amorphous Ga-Zn oxide (Ga:Zn = 1:2), O vacancy holding one H (charge 0; as H on metal; the missing O was bonded to 1 Ga and 3 Zn; nearest metals Ga at 1.7 Å, Zn at 2.0 Å, Zn at 2.8 Å, Zn at 3.1 Å and Ga at 3.5 Å) | DFT-r2SCAN (remark: not checked against measurements; a learned potential made the glass; the structure isn't a minimum in HSE06; it may ionize in a larger cell; this form is never the stable one in HSE06) | standard deviation σ of the entire In, Ga and H hyperfine pattern in ESR: 4.6 mT | residual In, Ga and H hyperfine-induced ESR width without the dominant nucleus (SD of the full spectrum about its centre): 3.6 mT | spin participation number divided by the number of atoms in the cell (N ≈ 160): 0.040
amorphous Ga-Zn oxide (Ga:Zn = 1:1), O atom (bonded to 2 Ga and 1 Zn; to 2 Ga and 2 Zn without the defect; 2.68 Å from the defect) at interstitial H (charge +1; as a hydroxyl; nearest metals Zn at 2.3 Å, Zn at 2.4 Å, Zn at 2.4 Å, Zn at 2.6 Å and Ga at 3.6 Å) | DFT-r2SCAN (remark: not checked against measurements; a learned potential made the glass; without the cell's charged background, about 0.2 eV higher per unit of positive charge; with the core hole its sign may differ) | initial-state O 1s core-level binding energy shift relative to the O average in the defect-free film: -0.04 eV | ΔEB(O 1s, initial state) with respect to the same site in the defect-free cell: -0.24 eV
monoclinic O2Zr, Nb_Zr–F_O center, charge 0, spin 1, on the O site with 3 Zr at a mean 2.09 Å, about C1 symmetry, nucleus: Nb with 6 O at 2.09 to 2.28 Å and 1 F at 2.22 Å, part of the defect and with the most spin | DD-PBE0 on HSE06 geometries | spin-up minus spin-down electron count in the atom's Voronoi cell: 1.482 electrons
diffusion of the pair of substitutional S and a vacancy on Si sites along the (112)[1-10] symmetric tilt grain boundary in C11b WSi2 | RPBE (remark: not checked against measurements) | ΔE_seg (reference: same defect in bulk WSi2, negative = segregation favored): -2.12 eV
the reaction C2H6* → C2H5* + H* on W(110) | harmonic transition-state theory on optB88-vdW//rev-vdW-DF2 (remark: the same calculation in rev-vdW-DF2 missed its lab check on barriers) | log10 of the rate constant of the forward reaction in s⁻¹ at 200 °C: 5.5 | log10 of the rate constant of the forward reaction in s⁻¹ at 300 °C: 6.5 | log10 of the rate constant of the forward reaction in s⁻¹ at 400 °C: 7.3 | log10(k_rev/s⁻¹) at 300 °C, per site at unit coverages: 2.5 | log10 of the probability of reaction per surface impingement from the gas at 300 °C: -5.2
amorphous In-Ga-Zn-O (In:Ga:Zn = 10:1:1), nearest metal to an H on metal at interstitial H (charge -1) | r2SCAN ΔSCF (remark: not checked against measurements; a learned potential made the glass; without the cell's charged background, about 0.2 eV higher per unit of positive charge; some sites aren't minima in HSE06; some sites include a lasting rearrangement of the glass; most sites probably have a lower form) | average In 3d chemical shift at 24 indium sites from the mean indium binding energy in the defect-free film: -0.09 eV | In 3d CLS (min. of 24 In sites, site BE minus average In BE in the defect-free film): -0.57 eV | In 3d core-level shift (CLS) from the mean In 3d BE of the defect-free film, maximum across the 24 sites that are In: 0.33 eV | mean core-level binding-energy shift ΔEB of In 3d (10 sites bonded to 4 O and 1 H, zero at the In average of the defect-free film): 0.05 eV | mean core-level binding-energy shift ΔEB of In 3d (14 sites bonded to 5 O and 1 H, zero at the In average of the defect-free film): -0.19 eV
gaseous Sb(CH3NCH2)(N(CH3)2)2 | ωB97M-V//ωB97X-D3(BJ) | 2S + 1 of the lowest-energy spin state: 2
Al diffusion along the symmetric tilt grain boundary of hcp Ru with boundary plane (11-23) and tilt axis [1-100] | RPBE (remark: the same calculation in r2SCAN missed its lab check) | activation energy for diffusion along [1-100] (including any defect formation energy): 2.05 eV | activation energy for diffusion along [11-2-2] (including any defect formation energy): 2.58 eV | activation energy in the easiest direction minus the bulk value: -2.38 eV | activation energy in the easiest direction minus the bulk value, plus the segregation energy: -3.12 eV
Ca/W-codoped HfO2 in the antipolar Pbca phase, 6.25 cation% Ca and 6.25 cation% W, stress-free, one quasi-random Hf28Ca2W2O64 cell | r2SCAN+rVV10 (remark: not checked against measurements) | energy relative to the polar orthorhombic Pca2_1 phase: -17.6 meV per formula unit
InP, Pt_In center, charge +1, spin 1, about Cs symmetry, nucleus: In with 4 P at 2.55 to 2.60 Å, 4.13 Å from the atom with the most spin, mean of 2 alike | DD-PBE0 on HSE06 geometries (remark: the ground state is unsure; rough, as it's sensitive to the k-mesh; the isotropic part lacks core polarization) | isotropic hyperfine coupling constant a_iso for ¹¹⁵In: 53.7 MHz | anisotropic ¹¹⁵In hyperfine interaction constant b (A∥ = a + 2b): 5.88 MHz
H loss from SiH3Cl* to give SiH2Cl* and H* on the Si-terminated (110) facet of Mo3Si already carrying 17.0 O adatoms per nm², 1.35 nm² cell | r2SCAN+rVV10//rev-vdW-DF2 (remark: the same calculation in rev-vdW-DF2 missed its lab check on clean surfaces' barriers; the layer has a lower arrangement that the search missed; the surface itself rearranges; counts from the reactant's rearranged layer; the top may be too high, as its layer is in a higher form than the reactant's; the search may have missed a lower arrangement of the layer; may include a further rebuilding of the surface; only an estimate, as no saddle converged) | apparent activation barrier, referenced to the gas-phase reactant: 4.27 eV
[TiF(OH)(H2O)4]²⁺(aq) + H⁺(aq) + e⁻ ⇌ [TiF(H2O)5]²⁺(aq) | r2SCAN-D4/SMD//B3LYP-D4 with 12 explicit outer waters (remark: the method's mean absolute error on like measurements is 0.30 V; a structure keeps a stray imaginary mode) | standard reduction potential vs. SHE: -0.33 V
substitutionally H-doped Zn2SnO4 (P4122) (3.12% of O sites, 1.5×10²¹ cm⁻³), periodic array of neutral dopants, site beside 3 Zn and 1 Sn, at the undoped r2SCAN lattice, site symmetry 1, no spin-orbit coupling | HSE06 on r2SCAN geometries (remark: this method missed its lab check) | rigid-band optical mass m*_opt along c of the undoped crystal at matched electron density: 0.449 m0 | optical effective mass perpendicular to the c axis (undoped host, rigid bands, same electron concentration): 0.457 m0
bare NiAl(110), ordered monolayer of the thiol C11H22S (R-SH → RS* + ½ H2, R = undec-10-enyl) | optB88-vdW on rev-vdW-DF2 geometries (remark: this kind of calculation missed its lab check) | most favorable packing density by energy per molecule (3.46 or 4.33): 3.46 molecules/nm²
NO on EtCp-precovered Rh(111) (1.9 EtCp/nm²), 1.57 nm² cell | rev-vdW-DF2 | total net Bader charge summed over the adsorbate atoms: -0.61 e | adsorbate-induced work function change: 0.16 eV | upper end of the adsorbate's harmonic vibrational spectrum: 1392 cm^-1
gas-phase ion-pair formation e⁻ + Y(tBu)Cl2 → YCl2⁻ + tBu⁺ + e⁻ | CCSD(T)//ωB97X-D3(BJ) (remark: not checked against measurements) | 0 K thermochemical limit for the reaction: 7.76 eV
an O vacancy near the interface of orthorhombic HfO2(100) on amorphous SiO2, 5.8 Å into the orthorhombic HfO2 from interface 1, total charge 0, reaction: among the atoms of the O vacancy + H2, a step that breaks Hf-H and forms Hf-H and Hf-H | DFT-r2SCAN (remark: one path at one site in one model; the start was held apart, and is no minimum; not checked against measurements) | reaction energy (negative = exothermic): -0.86 eV
θ-TaN(0001), with a full layer of NH in the places of the next N, Ta atom (in Cl3Ta; bonded to 3 Cl, and to 3 N of the surface) of the adsorbed product of the step N-TaCl4* + H → N-TaCl3* + HCl (earlier: TaCl5 binds at N-H and loses Cl as HCl), coverage 1.12 per nm² | PBEsol ΔSCF on r2SCAN+rVV10 geometries (remark: not checked against measurements; an idealized termination; the program warned about the relaxation's electronic state; the slab is probably too thin, so it may be 0.4 eV off; the product may have lower forms; less sure for a transition metal in a compound) | XPS chemical shift of Ta 4f7/2 vs. Ta bonded to 5 Cl in TaCl5(g) (adsorbate-free surface work function added): -6.31 eV
decomposition of chemisorbed or physisorbed CH2OH to surface-bound HCHO and H on Al/Ru-terminated RuAl(110) | r2SCAN+rVV10//rev-vdW-DF2 (remark: the same calculation in rev-vdW-DF2 missed its lab check; the slab's lower magnetic state isn't used) | activation energy from the adsorbed reactant: 0.78 eV
amorphous In-Ga-O with In:Ga = 1:5, O atom (bonded to 2 In and 2 Ga; 2.96 Å from the defect) at interstitial H (charge +1; as a hydroxyl; nearest metals Ga at 2.3 Å, In at 2.6 Å, Ga at 2.7 Å, In at 2.9 Å and In at 2.9 Å) | HSE06 on r2SCAN geometries (remark: such values missed their lab check; a learned potential made the glass) | ¹⁷O quadrupole coupling C_Q (eQV_zz/h): -4.46 MHz
a shorted capacitor of polar (Pca21) Hf0.5Zr0.5O2 (001) between W(110) electrodes, 8 cation planes thick, ordered alloy, bcc W strained to fit the film, abrupt single-domain model, polarization counted from cubic fluorite, with Hf in place of all the outermost cations at its top interface, at the bottom electrode | r2SCAN+rVV10 (remark: this method missed its lab check; includes any change in the interface's bonding) | change in electron barrier height on polarisation reversal (pointing away from the electrode minus towards it): -0.53 eV | effective interfacial screening length: -0.039 angstrom
amorphous In-Ga-Zn-O (In:Ga:Zn = 1:4:1), O atom (neighbours Ga at 1.81 Å (which has 4 O), Zn at 2.03 Å (4 O), In at 2.12 Å (6 O)), defect-free, quenched sample 6, 1 eV broadening, energy scale calibrated to ZnO's measured peak | r2SCAN with a full core hole (remark: such values missed their lab check; a learned potential made the glass) | leading-edge position of the O K-edge XAS at σ_abs = 0.25 Mb: 531.90 eV | O K-edge absorption centroid position in the 528–548 eV window: 538.43 eV | O K-edge XAS peak position (1st of 2 peaks): 533.5 eV | position of the 2nd of 2 oxygen K-edge absorption peaks: 538.0 eV
heavily doped BP (F-43m) with 1.56% substitution of P by Se ([Se] = 6.7×10²⁰ cm⁻³), periodic array of neutral dopants, at the undoped r2SCAN lattice, no spin-orbit coupling | LAK on r2SCAN geometries (remark: not checked against measurements) | electron–dopant scattering potential (rms matrix element × cell volume) for states 0.69 Å⁻¹ apart and 0.04 eV from the band edge: 2 eV Å³
gaseous Hf(SiH3)(OMe)3, name: trimethoxo(silyl)hafnium | G0W0@ωB97X-D3(BJ)//ωB97X-D3(BJ) (remark: not checked against measurements) | binding energy of occupied level 7 counted down from the HOMO, degenerate levels counted once: 15.8 eV | binding energy of occupied level 8 counted down from the HOMO, degenerate levels counted once: 16.7 eV | binding energy of occupied level 9 counted down from the HOMO, degenerate levels counted once: 22.1 eV | binding energy of occupied level 10 counted down from the HOMO, degenerate levels counted once: 30.3 eV
interstitial H in amorphous In-Ga-Mg oxide (In:Ga:Mg = 1:1:1), 154-atom sample no. 2 | DD-PBE0 (remark: a learned potential made the glass; not checked against measurements) | level depth EC − ε(+1/-1) with each charge at its own most stable site (charge -1 limited to the hydride form): -0.01 eV | defect level +1/-1 below EC (positive = below the CBM), with each charge state at its minimum-energy site: 0.30 eV
interstitial H in the Mo(111) subsurface, 1.9 H atoms/nm², most stable site 2.15 to 4.3 Å deep | rev-vdW-DF2 | E_abs(H) vs. ½ H2(g) (exothermic if < 0): 0.49 eV
IrSi (Pnma), K diffusion via vacancies, on Si's site, paired with a vacancy of Si, axes b < a < c | RPBE on r2SCAN geometries (remark: not checked against measurements; the whole cell distorts, so it may depend on the cell's size; an upper bound; activation energies built on it missed their lab check) | migration energy along [010]: 2.39 eV | upper bound on the barrier to 3D long-range migration, Em: 3.01 eV | highest saddle-point energy for solute jumps, relative to the most stable solute–vacancy pair: 1.06 eV
CH3O overlayer on Al-terminated D023-ZrAl3(110), 1.47 nm² cell | rev-vdW-DF2 (remark: the surface itself rearranges; may be far too high, as forms that rebuild the surface were set aside) | Φ(θ = 11.6 nm⁻²): 2.63 eV | mean net charge per adsorbate from Bader analysis, coverage 11.6 per nm²: -0.91 e | Φ(θ = 12.9 nm⁻²): 2.41 eV | mean net charge per adsorbate from Bader analysis, coverage 12.9 per nm²: -0.91 e
aqueous conversion of [Bi(H3SiO4)2(H2O)3]⁺ (roughly square pyramidal, singlet, ligand bound by 2 O, protonated at O ×6) to [Bi(H3SiO4)2(H2O)4]⁺ (octahedral, singlet, ligand bound by 2 O, protonated at O ×6), balanced by liquid water; ligand, in any protonation state: silicate | PBE0-D3(BJ)/SMD//B3LYP-D4 with no outer waters (remark: not checked against measurements) | ΔG⦵ at 25 °C: 12.1 kJ mol⁻¹
AsNb (I41md), freestanding 2.95 nm (001) film, 20 atomic layers, unlike faces with the top one Nb-terminated | PBEsol on rescaled r2SCAN geometries (remark: not checked against measurements) | E − E_bulk per atom at 0 K: 0.162 eV/atom | energy relative to bulk, normalised to the nominal surface area (T = 0 K): 2.19 J/m2
GaN, Fe_Ga–As_N center, charge -1, spin 2, about C1 symmetry, nucleus: Ga with 4 N at 1.90 to 1.96 Å, 3.23 Å from the atom with the most spin | r2SCAN on HSE06 geometries (remark: the isotropic part lacks core polarization; in a test radical the isotropic part was over 25% off the all-electron value) | ⁶⁹Ga isotropic hyperfine coupling: 13.4 MHz | Ga-69 dipolar hyperfine constant A_dip (A∥ = A_iso + 2A_dip): 0.84 MHz
unsupported 8-cation-layer (101) slab cleaved from ferroelectric o-HfO2 (Pca21), polar axis c, at +1.5% biaxial strain, with 1 × (OH⁻ added on the positive face and H⁺ added on the negative face) per 37 Å² cell | HSE06 on r2SCAN+rVV10 geometries (remark: not checked against measurements; the bare film is only metastable) | E(products) − E(reactants) per pair of charges put on the faces when the bare slab takes up H2O: -2.727 eV